Task: estimate the DFT-r2SCAN result for AlK2O2F (P-3m1, No. 164).
Answer: mass per unit volume 3.412 g/cm3, ⟨dNN⟩ 2.255 Å, lattice constant a 3.039 Å, unit-cell parameter c 9.502 Å and mean distance between the aluminum site and the 6 closest atoms 2.002 Å